First-principles data

1. a-SiO₂ surface at a coverage of 4.1 OH/nm², band of the rock of CH3 bonded to C (mixed with the rock of CH3 bonded to N; the higher in wavenumber of 2 such; one mode per cell) at the reacting site before the step O-H* + (O)2Hf(NEtMe)2* → (O)3Hf(NEtMe)* + HNEtMe (earlier: Hf(NEtMe)4 binds at O-H and loses NEtMe as HNEtMe, then the grafted group loses NEtMe as HNEtMe to another O-H), 1.5 nm² supercell: r2SCAN+rVV10 (remark: one small patch, and a learned potential made the glass) share of the assigned vibration in the band 38 %